*HCOOH → *COOH + *H on (CH3)3CN*-precovered Mo(110), 1.7 (CH3)3CN* nm⁻² (periodic surface cell of 1.75 square nanometres) was studied in r²SCAN+rVV10//rev-vdW-DF2 (remark: not checked against measurements), where its energy of reaction with all species adsorbed separately equals -0.60 eV.
The etch step (*N)2(*NH)Zr(NH2) + HF(g) + H2O(g) → (*N)2(*NH)ZrF + H2O(g) + NH3(g) (HF replacing NH2, with H2O as the proton's relay; Zr in place of the reacting Si atom; the site also has a dative bond to *NH) on β-Si3N4(0001) with 6.0 NH2 and 6.0 NH per nm² (1.50 nm² cell) was studied in HSE06-D3(BJ)//r²SCAN+rVV10 (remark: not checked against measurements), where its relative energy of the separated products (separated reactants = 0) equals -1.34 eV, its adsorbed product complex energy with respect to the isolated reactants equals -2.30 eV and its energy cost of releasing both volatile products from the surface into the gas phase equals 0.96 eV.
Within r²SCAN+rVV10//rev-vdW-DF2, the decomposition of SiH3Cl* to SiH2Cl* + H* over silicon-terminated Mo3Si(110) with preadsorbed fluorine (17.7 atoms/nm²) (periodic surface cell of 1.35 square nanometres) (remark: not checked against measurements; the surface itself rearranges) is found to have an energy of reaction with all species adsorbed separately of 1.77 eV.
formation of cyclo[CCH2CH2CHCCH2CHCH]* and H* from cyclo[CCH2CH2CHCHCH2CHCH]* on the Rh(100) facet was studied in optB88-vdW//rev-vdW-DF2 (remark: not checked against measurements), where its energy of reaction with all species adsorbed separately equals -0.19 eV.
*N2H4 → *NH2NH + *H on C2H5*-precovered Ru(10-15), 5.9 C2H5* nm⁻² (periodic surface cell of 1.35 square nanometres) was studied in optB88-vdW//rev-vdW-DF2 (remark: not checked against measurements; the layer rearranges into a lower form than its reference; the layer rearranges into a higher form than its reference, and a lower one may exist; the layer has a lower arrangement that the search missed; the search may have missed a lower arrangement of the layer), where its energy of reaction with all species adsorbed separately equals -0.46 eV.
Within rev-vdW-DF2, the surface reaction Al(C2H5)3Cl(ads) + NiCl(ads) → Al(C2H5)2Cl(ads) + Ni(C2H5)Cl(ads) on Al-terminated NiAl(100) (remark: this method puts whole depositions too far uphill) is found to have an energy of reaction with all species adsorbed separately of -0.75 eV.
the reaction CH2C* → CHC* + H* on Al-terminated D023-ZrAl3(110) was studied in rev-vdW-DF2 (remark: not checked against measurements), where its energy of reaction with all species adsorbed separately equals 0.55 eV.
Within optB88-vdW//rev-vdW-DF2, CH2NH2* → CH2* + NH2* on the Al/Cu-terminated θ-CuAl2(101) surface (remark: not checked against measurements) is found to have an energy of reaction with all species adsorbed separately of -0.42 eV.
Within rev-vdW-DF2//r²SCAN+rVV10, the reaction SiH3* → SiH2* + H* (decomposition of an adsorbed fragment; the group's H moves to a surface Ge atom that is two bonds from its site, and its Si atom bonds to a surface Ge atom that is two bonds from its site) at the two atoms of one dimer (Ge-SiH3 and Ge-H) on otherwise clean Ge(001)-2×1, strained by −1.5% in its plane (2.48 nm² cell) (remark: not checked against measurements) is found to have a ΔE to the best-site product found of -0.08 eV.
Within optB88-vdW//rev-vdW-DF2, the elementary step CH3C(CH)OH* + * → CH3C(CH)O* + H* on Ir(100) (remark: not checked against measurements) is found to have an energy of reaction with all species adsorbed separately of -0.67 eV.
the surface dissociation step CH3C* + * → CH2C* + H* on Al/Ru-terminated RuAl(110) was studied in rev-vdW-DF2 (remark: not checked against measurements), where its energy of reaction with all species adsorbed separately equals 0.10 eV.
SiH2Cl2* → SiHCl2* + H* on Ru/Si-terminated CsCl-type RuSi(110) with 7.2 Cl/nm² preadsorbed (periodic surface cell of 0.97 square nanometres) was studied in RPBE//rev-vdW-DF2 (remark: not checked against measurements; the layer rearranges into a higher form than its reference, and a lower one may exist; an adsorbed state may be short-lived), where its energy of reaction with all species adsorbed separately equals 0.06 eV.
CH3CC_ads → CH2CC_ads + H_ads on aluminum-terminated Ni2Al3(10-11) was studied in optB88-vdW//rev-vdW-DF2 (remark: not checked against measurements), where its energy of reaction with all species adsorbed separately equals -0.13 eV.
The etch step (*O)3SiF + HF(g) → (*O)2SiF2 + *OH (HF breaking the Si-O back bond, with a neighbouring group of the surface as the proton's relay) on a-SiO2 (1.4 free OH nm⁻²) (attack on the 1.63 Å bond of the Si with pre-reaction bonds to F (1.58 Å) and O (1.63, 1.63, 1.65 Å), in a cell of 1.45 nm²) was studied in HSE06-D3(BJ)//r²SCAN+rVV10 with a ωB97M-V cluster correction (remark: not checked against measurements; one patch of a glass that a learned potential made; one site of one small amorphous model; other bonds change too; the surface is metastable, as it has a lower form), where its E_rxn (product minus isolated reactants) equals -1.25 eV.
The etch step (*Si)2(*SiH)Si(NH2) + HBr(g) → (*Si)2SiBr(NH2) + *SiH2 (HBr breaking the Si-Si dimer bond) on Si(100)-(2×1) surface with one NH2 and one H per dimer (all NH2 on the same side of the dimer row) (lateral cell size: 1.18 nm²) was studied in HSE06-D3(BJ)//r²SCAN+rVV10 (remark: not checked against measurements), where its E_rxn (product minus isolated reactants) equals -1.15 eV.
Within HSE06-D3(BJ)//r²SCAN+rVV10, the reaction O-H* + Zr(NMe2)4 → O-Zr(NMe2)3* + HNMe2 (first ligand exchange) on amorphous InGaZnO4 with 6.9 OH per nm² (1.16 nm² cell) (remark: not checked against measurements; one patch of a glass that a learned potential made) is found to have a ΔE from infinitely separated reactants to infinitely separated products of -1.90 eV, a final-state energy with the by-product desorbed, referenced to the isolated reactants (best site found) of -2.50 eV, a reaction energy ΔE from non-interacting reactants to adsorbed products, desorption not included of -2.94 eV and a gaseous product desorption energy of 1.04 eV.